Computed values

With r2SCAN molecular dynamics, we obtain for one impact of a neutral 25 eV Xe atom on bare TiN(100) (incident along the normal, aimed at a point 0.1 Å from the highest Ti atom, on a line that passes 0.10 Å from Ti 0.2 Å below the top and 0.10 Å from N 2.2 Å below the top, slab at 0 K) (remark: one trajectory, not a mean) a kinetic energy of the retained atoms at the end of the 304 fs run of 4.46 eV, a final potential energy gain after 304 fs of 5.42 eV and a dissipated energy E$_{diss}$ from damping that mimics the surrounding solid (end of run, 304 fs) of 8.00 eV.
Calculations on a Zn atom (neighbours O at 1.87, 1.94 and 2.00 Å; nearest metal In at 2.96 Å; 2.36 Å from the defect) at an O vacancy with one H 2.7 Å away (charge 0; as H on metal; the missing O was bonded to 3 In; the metals nearest to the vacant site are In at 1.7 Å, Zn at 2.4 Å, In at 2.5 Å, Zn at 2.5 Å and Zn at 3.2 Å) in amorphous In-Zn oxide (In:Zn = 2:1) with HSE06 on r2SCAN geometries (remark: not checked against measurements; a learned potential made the glass; the structure isn't a minimum in HSE06; it may ionize in a larger cell; the isotropic part lacks core polarization; this form is never the stable one in HSE06) yield a ⁶⁷Zn isotropic hyperfine parameter A$_{iso}$ of -10.0 MHz, a smallest-magnitude principal value of the ⁶⁷Zn hyperfine tensor of -3.4 MHz, a ⁶⁷Zn hyperfine coupling A$_{yy}$ (intermediate-magnitude principal value) of -11.1 MHz and a ⁶⁷Zn hyperfine principal value (largest in magnitude) of -15.6 MHz.
With HSE, we obtain for the Nb$_{Hf}$–N$_{O}$ center in monoclinic HfO$_{2}$ [P2$_{1}$/c, monoclinic] (charge -1, spin 1/2, on the O site with 4 Hf at a mean 2.20 Å, about C1 symmetry, nucleus: N with 1 Nb at 2.12 Å and 3 Hf at 2.12 to 2.17 Å, part of the defect, 2.12 Å from the atom with the most spin) an isotropic hyperfine parameter A$_{iso}$ of ¹⁴N of -2.00 MHz, a nitrogen-14 anisotropic hyperfine parameter (A∥ − a)/2 of 1.35 MHz, a ¹⁴N nuclear quadrupole coupling constant of -0.81 MHz, a quadrupole asymmetry parameter of 0.77, a Voronoi spin population of the atom of 0.019 electrons and a s-projected spin magnetization within the atom's PAW sphere of -0.001 electrons.
With LAK on r2SCAN geometries, we obtain for an O atom (bonded to 2 Ga and 2 Zn; 3.07 Å from the defect) at interstitial H (charge +1; as a hydroxyl; nearest metals Zn at 2.4 Å, Ga at 2.4 Å, Zn at 2.5 Å, Zn at 2.7 Å and Ga at 2.9 Å) in amorphous gallium-zinc oxide (1:2 Ga:Zn) (remark: such values missed their lab check; a learned potential made the glass) a nuclear quadrupole coupling constant C_Q of ¹⁷O of 2.66 MHz.
Calculations on one Sc atom filling a single Ta vacancy 4.0 Å beneath the Al-terminated (110) facet of Al$_{3}$Ta with BEEF-vdW on rescaled rev-vdW-DF2 geometries (remark: the same calculation in rev-vdW-DF2 missed its lab check on pure metals) yield a formation energy of substitutional Sc on the Ta site (referenced to the elemental solids) of -0.05 eV.
With RPBE at r2SCAN's lattice, we obtain for the N$_{C}$–F$_{C}$ center in 4H-SiC (4H polytype, charge -1, C1 symmetry, atom: the defect's N, with 3 Si as neighbours) a highest single-atom vibrational wavenumber with all other atoms frozen of 812 cm⁻¹.
With ωB97M-V/C-PCM//B3LYP-D4, we obtain for the aqueous cleavage of the Si-O bond of Si(SiH3)3-OH (a cluster model of silicon) by F⁻ (extra explicit waters: 3, etchant: 1 M, mechanism: associative) (remark: this method missed its lab check; in ωB97M-V/SMD it lies below a neighboring minimum, so is no barrier from that side) a free energy at 25 °C of the transition state TS2 for Si–O cleavage with 2-fold H transfer relative to the reactants at infinite separation of 77.1 kJ/mol.
Calculations on the conversion of adsorbed Mo(NH)I to adsorbed Mo(HI)N on Mo/N-terminated β-Mo$_{2}$N(001) with harmonic transition-state theory on rev-vdW-DF2 (remark: this method missed its lab check on barriers; the program warned about an electronic state; a lower path, on which other bonds change too, may exist) yield a decadic logarithm of the forward rate coefficient in s⁻¹ at 200 °C of -17.6, a decadic logarithm of the forward rate coefficient in s⁻¹ at 300 °C of -12.3 and a decadic logarithm of the forward rate coefficient in s⁻¹ at 400 °C of -8.5.
With transition-state theory with Eckart tunneling on CCSD(T)//ωB97X-D3(BJ), we obtain for the gas-phase protolysis Ta(CH3)3Cl2 + HCl → Ta(CH3)2Cl3 + CH4 (remark: the same calculation in ωB97M-V missed its lab check on rates; its basis overbinds saddles with such heavy atoms, so the barrier is probably too low) a base-10 logarithm of the limiting high-pressure rate constant k$_{∞}$ in cm³ molecule⁻¹ s⁻¹ at 100 °C of -18.2, a base-10 logarithm of the limiting high-pressure rate constant k$_{∞}$ in cm³ molecule⁻¹ s⁻¹ at 200 °C of -17.2, a base-10 logarithm of the limiting high-pressure rate constant k$_{∞}$ in cm³ molecule⁻¹ s⁻¹ at 300 °C of -16.4 and a base-10 logarithm of the limiting high-pressure rate constant k$_{∞}$ in cm³ molecule⁻¹ s⁻¹ at 400 °C of -15.9.
Calculations on the band of the antisymmetric N-H stretch of NH2 bonded to Hf (the lower in wavenumber of 2 such; one mode per cell) at the reacting site before the step N-HfCl(NH2)2* + NH3 → N-Hf(NH2)3* + HCl (earlier: HfCl4 binds at N-H and loses Cl as HCl, then NH3 replaces the grafted group's Cl with NH2, releasing HCl (twice)) on β-Si$_{3}$N$_{4}$(0001) with 6.0 NH$_{2}$/nm² and 6.0 NH/nm² (cell area 1.5 nm²) with rev-vdW-DF2 yield a mean bond length ⟨r⟩ of the stretching bonds of 1.028 Å.
With DD-RSH-CAM, we obtain for Ru$_{i}$ in stibnite Sb$_{2}$S$_{3}$ [Pnma, orthorhombic] (remark: a lower state may be missing; a charge may not be stable; this method missed its lab check) a most positive stable charge state of 6 e.
Calculations on Re$_{Y}$ in YAl$_{3}$N$_{4}$ [Cm, monoclinic] (ordered alloy, under the most favorable growth conditions for the defect, Δμ_Re = 0 eV and Δμ_Y = -2.89 eV relative to the elemental phases) with r2SCAN with HSE06 band edges (remark: the host itself is unstable; the chemical potentials are unsure; not checked against measurements) yield a defect formation energy of the +2 charge state for E$_{F}$ at the valence band edge of -3.18 eV, a defect formation energy of the +1 charge state for E$_{F}$ at the valence band edge of -1.21 eV, a defect formation energy of the 0 charge state for E$_{F}$ at the valence band edge of 1.60 eV, a defect formation energy of the -1 charge state for E$_{F}$ at the valence band edge of 5.35 eV, a defect formation energy of the -2 charge state for E$_{F}$ at the valence band edge of 8.62 eV and an E$_{form}$ (E$_{F}$ at midgap) of 0.53 eV.
With r2SCAN with half a core hole, we obtain for an O atom (of a hydroxyl; neighbours Ga at 1.84 Å (which has 4 O), Zn at 2.08 Å (4 O); H at 0.981 Å; 0.98 Å from the defect) at interstitial H (charge +1; as a hydroxyl; nearest metals Ga at 2.4 Å, Zn at 2.5 Å, Ga at 3.0 Å, Ga at 3.1 Å and Ga at 3.2 Å) in amorphous gallium-zinc oxide (5:1 Ga:Zn) (broadening width 1 eV, energies corrected to reproduce the experimental peak in ZnO) (remark: such values missed their lab check; a learned potential made the glass) a X-ray absorption onset E$_{onset}$ at the O K edge (0.25 Mb criterion) of 534.25 eV, a centroid energy of the O K-edge absorption spectrum between 528 and 548 eV of 539.98 eV, an O K-edge XAS peak position (1st of 3 peaks) of 535.9 eV, a position of the 2nd of 3 oxygen K-edge absorption peaks of 538.6 eV and an E$_{peak}$ (O K-edge absorption, peak 3 of 3) of 542.6 eV.
With ωB97X-D3(BJ), we obtain for the reaction of IrCl3 with HCOOH to form Ir(HCOO)Cl2 and HCl in the gas phase a R_Ir–Cl (reacting bond in reactant 1) of 2.18 Å, an Ir–Cl Mayer bond order in the first reactant (reacting bond) of 1.14, a Hirshfeld partial charge on the Ir atom of the first reactant of 0.28 e, a H–O interatomic distance for the bond undergoing reaction in the second reactant of 0.97 Å and a H–O Mayer bond order in the second reactant (reacting bond) of 0.95.
With GGA-PBEsol, we obtain for a single F adatom on monolayer 1T-SnS2 (remark: the same calculation in r2SCAN+rVV10 missed its lab check on barriers) an E$_{d}$ (hopping, easiest direction) of 0.433 eV.
With r2SCAN+rVV10, we obtain for RuCp2 adsorbed on bare Ag(111) (coverage 0.87 per nm², intact) (remark: this method missed its lab check) an electronic adsorption energy ΔE$_{ads}$, exothermic negative of -0.75 eV.